With r²SCAN, we obtain for CuCo3LuC (P6/mmm) (+0.8% [0001] uniaxial strain) a density of states N(E) averaged over approximately EF ± 0.4 eV of 0.853 states/eV per atom, a strain energy per atom of 0.671 meV per atom and a σ (uniaxial, tension positive) of 2.492 GPa.
With r²SCAN, we obtain for VPbO3 (P4/mmm) a density of states N(E) averaged over approximately EF ± 0.4 eV of 0.411 states/eV per atom, a VRH shear modulus G of 99.49 GPa, an E_Hill of 257.0 GPa, an isotropic Poisson ratio (VRH) of 0.292, a vL (polycrystal) of 6.192 km s⁻¹ and a transverse wave speed cT in a polycrystalline solid of 3.358 km s⁻¹.